Q: What does DFT-HSE06 give for Ca on Zr's site in HfZrO4 (P-1) (an ordered alloy)?
A: The r_min(Ca–O), charge state q = +2 is 2.17 Å, the Ca displacement from the ideal lattice site, charge state +2 is 0.22 Å, the r_min(Ca–O), charge state q = +1 is 2.16 Å, the Ca displacement from the ideal lattice site, charge state +1 is 0.24 Å, the r_min(Ca–O), charge state q = 0 is 2.20 Å and the Ca displacement from the ideal lattice site, charge state 0 is 0.20 Å.